Within LAK on r²SCAN geometries, an In atom (bonded to 4 O and 1 H; to 4 O without the defect; 1.98 Å from the defect) at interstitial H (charge -1; as H on metal; nearest metals Zn at 1.6 Å, In at 2.0 Å, Zn at 3.2 Å, Zn at 3.3 Å and In at 3.7 Å) in low-density amorphous InGaZnO₄ (5.53 g/cm³) (remark: such values missed their lab check, which had only other elements; a learned potential made the glass; usually not the lowest form at this charge) is found to have a ¹¹⁵In nuclear quadrupole coupling constant (C_Q) of 199 MHz.